{"formula": "Ga1 Nb1 O4", "sg": "P2/c, #13", "case": "conduction electrons", "xc": "r2SCAN + SOC", "thermoelectric power (TEP) at 600 K with doping of 1e+18 per cubic centimetre [μV K⁻¹]": -724, "thermoelectric power (TEP) at 600 K with doping of 1e+19 per cubic centimetre [μV K⁻¹]": -526, "thermoelectric power (TEP) at 600 K with doping of 1e+20 per cubic centimetre [μV K⁻¹]": -333, "thermoelectric power (TEP) at 600 K with doping of 1e+21 per cubic centimetre [μV K⁻¹]": -164}
{"formula": "Ru2As3P", "sg": "Pm", "case": "electrons", "xc": "r2SCAN + SOC", "remark": "The undoped crystal's own electrons and holes change the coefficient by 10 μV/K or more up to 10¹⁹ per cm³ at 600 K and up to 10²⁰ at 900 K, and the second set's often at heavier doping and lower temperature too. Those values, of which some even have their sign reversed, hang on the gap, and on giving electrons and holes the same relaxation time. r2SCAN usually makes a gap too narrow. HSE06 gives these bands a gap of 0.84 eV", "thermoelectric power (TEP) at 600 K with doping of 1e+18 per cubic centimetre [μV K⁻¹]": -178, "thermoelectric power (TEP) at 600 K with doping of 1e+19 per cubic centimetre [μV K⁻¹]": -417, "thermoelectric power (TEP) at 600 K with doping of 1e+20 per cubic centimetre [μV K⁻¹]": -239, "thermoelectric power (TEP) at 600 K with doping of 1e+21 per cubic centimetre [μV K⁻¹]": -93}